Calculated properties

Within r²SCAN, V3Os5Si (R-3) is found to have a net magnetization of 0.00 Bohr magnetons per atom.
Within r2SCAN+rVV10, Cs2TeSe (Imm2) is found to have a net magnetization of 0.00 Bohr magnetons per atom.